Compound	System	Method	Remark	Average length of the stretching bonds [Å]
amorphous SiO$_2$ surface with 4.1 OH groups per nm²	band of the symmetric N-C stretch of CH3 bonded to N (2 modes per cell) at the reacting site before the step O-H* + O-Hf(C5H5)(NMe2)2* → (O)2Hf(C5H5)(NMe2)* + HNMe2 (earlier: HfCp(NMe2)3 binds at O-H and loses NMe2 as HNMe2), supercell cross-section 1.5 nm²	PBEsol	one small patch, and a learned potential made the glass	1.456